{"compound": "Cs₄P₂S₅", "space_group": "Cm, monoclinic", "method": "PET-OMat-S (machine-learned potential)", "remark": "without LO-TO splitting", "highest-frequency Γ mode without LO–TO splitting [cm-1]": 469}